Simulation summary

We ran BLYP on ordered In0.5Al0.5N (I-42d, tetragonal) (remark: doubtful: it includes the strain energy of another functional's geometry) and found that its energy difference ΔE with respect to the P3m1 phase is -91.13 meV atom⁻¹. When CdZnSe2 (R3m) is calculated with WC, the energy difference ΔE with respect to the P3m1 phase is -2.78 meV atom⁻¹. When ordered InP0.5As0.5 (P-4m2, tetragonal) is calculated with GFN1-xTB (tight binding), the energy difference ΔE with respect to the P3m1 phase is -10.98 meV atom⁻¹. We ran PW91 on wurtzite Si0.5Ge0.5 (P6_3mc, hexagonal) and found that its energy difference ΔE with respect to the P3m1 phase is 13.09 meV atom⁻¹.